DFT results

Formula, Symmetry, Theory, Total energy with respect to the Cm-ordered phase [meV atom⁻¹]
GaAlAs2, Pmc21, PET-OMAD-S (machine-learned potential), 0.650